Calculated properties

crystal  system  method  remark  ²⁷Al Fermi contact coupling A_iso [MHz]  ²⁷Al dipolar hyperfine coupling b (A_∥ = a_iso + 2b) [MHz]
aluminum nitride (AlN)  Ga–vacancy complex (Ga_Al–V_Al), charge 0, spin 3/2, about Cs symmetry, nucleus: Al with 4 N at 1.86 to 1.89 Å, 3.76 Å from the atom with the most spin, mean of 2 alike  PBEsol on HSE06 geometries  the isotropic part lacks core polarization  -6.93  0.43